Computed values

Task: estimate the r²SCAN+rVV10 result for an inhibitor layer of (dimethylamino)dimethyl(octyl)silane (bound by SiMe2(nOct)(NMe2) + H* → SiC10H23* + C2H7N) on amorphous HfO2 with 6.7 OH per nm² (1.19 nm² cell) (remark: this method missed its lab check on layers' densities and losses; one patch of a glass that a learned potential made; sensitive to the site; this layer may not form).
Answer: reaction energy per added molecule from 0 to 0.8 per nm² -1.78 eV